Computed values

LDA predicts that Pb_Al (next to 1 Al and 3 S) in ordered AlSe0.5S0.5 in P-6m2 (1 in every 16 substituted) (remark: doubtful: it includes the strain energy of another functional's geometry) has a substitution energy E_sub of 1.93 eV.
GGA-PBEsol predicts that V_Hf[0] in ordered Hf0.5Zr0.5O2 in P-4m2 (24-atom simulation cell, with respect to the elemental phases) has a formation energy E_f of 16.82 eV.
PET-OMat-S (machine-learned potential) predicts that the (10-11) surface of Al2CaGe2 in P-3m1 (film thickness 9.7 Å) has a surface energy of 0.86 J/m^2.
GGA-PBE gives V_O[0] (next to 1 Cd and 3 Mn) in Mn3Cd2O8 in P63mc (26-atom supercell) a total spin magnetic moment of the cell of 18 Bohr magnetons and a largest atomic spin magnetic moment of 2.807 Bohr magnetons.